Calculated properties

* C5 Ta2 Ti4(131) (C2/m), terminated by C5 Ta2 Ti4 over C5 Ta2 Ti4: r²SCAN displacement of surface carbon atoms away from the middle of the slab 0.05 Å, displacement of surface tantalum atoms away from the middle of the slab -0.12 Å
* NbS2Cl2 (C2/m), (110) surface, ending in Cl over S: r2SCAN+rVV10 displacement of surface chlorine atoms away from the middle of the slab 0.45 Å
* Ba3 Mn1 S6 Y1(11-20) (R-3c), terminated by 2 Ba over 2 S: r2SCAN+rVV10 displacement of surface barium atoms away from the middle of the slab -0.28 Å
* Cs6 Ga1 Sb3(10-1) (P2_1/m), terminated by Cs over 2 Cs, Sb, Cs and 2 Sb: r2SCAN+rVV10 displacement of surface cesium atoms away from the middle of the slab -0.22 Å
* Cs1 F4 Sb1(110) (Pbam), terminated by Cs over F: r²SCAN displacement of surface cesium atoms away from the middle of the slab -0.29 Å
* ordered Hg0.25Cd0.75Te(114) (P-4m2), terminated by HgCd3Te4 over HgCd3Te4: r2SCAN+rVV10 displacement of surface tellurium atoms away from the middle of the slab 0.24 Å, displacement of surface cadmium atoms away from the middle of the slab -0.60 Å, displacement of surface mercury atoms away from the middle of the slab -0.61 Å
* Ca1 Pd1 Si1(010) (P2_1/c), terminated by Ca1 Pd1 Si1 over Ca1 Pd1 Si1: r²SCAN displacement of surface palladium atoms away from the middle of the slab -0.34 Å, displacement of surface silicon atoms away from the middle of the slab -0.15 Å, displacement of surface calcium atoms away from the middle of the slab 0.00 Å
* O3 Se1 Sr1(010) (Pnma), terminated by O over SrSeO: r²SCAN displacement of surface oxygen atoms away from the middle of the slab -0.23 Å